Calculated properties

When AuInI4 (R-3m) is calculated with LDA, the electronic density of states near the Fermi level (within about 0.4 eV) is 0.797 states/eV per atom.

When CrTe (NiAs type, P63/mmc) is measured, the ordered moment is 2.45 μB (for Cr). When NiAs-type CrTe (ferromagnetic) is calculated with r²SCAN, the electronic density of states near the Fermi level (within about 0.4 eV) is 0.405 states/eV per atom, the spin polarization around the Fermi energy is 97.03 % and the largest atomic spin magnetic moment is 3.595 μ_B.

When InVSe4 (Pmn21) is calculated with LDA (remark: doubtful: the average over energy may be far from the value at the Fermi level itself, and can even change the other way), the electronic density of states near the Fermi level (within about 0.4 eV) is 0.570 states/eV per atom.

When EuZnAlP2 (P2_1/m) is calculated with PBEsol (remark: doubtful), the electronic density of states near the Fermi level (within about 0.4 eV) is 0.487 states/eV per atom and the spin polarization around the Fermi energy is 45.35 %.

When AgCu2Sb (P3m1) ([11-20] axis strained uniaxially by +1.5%) is calculated with LDA, the electronic density of states near the Fermi level (within about 0.4 eV) is 0.356 states/eV per atom.

We ran PBEsol on Ta2InSnS4 (P-6m2) ([0001] axis strained uniaxially by -0.75%) and found that its electronic density of states near the Fermi level (within about 0.4 eV) is 0.333 states/eV per atom, its elastic strain energy is 0.641 meV per atom and its tension-positive uniaxial stress is -1.224 GPa.

We ran MS2 on Nb8N5 (P4/mmm) and found that its electronic density of states near the Fermi level (within about 0.4 eV) is 0.549 states/eV per atom.

We ran PBE on ZrTi5N6 (C2/m) ([100] axis strained uniaxially by -1.2%) and found that its electronic density of states near the Fermi level (within about 0.4 eV) is 0.411 states/eV per atom, its elastic strain energy is 1.864 meV per atom and its tension-positive uniaxial stress is -4.918 GPa.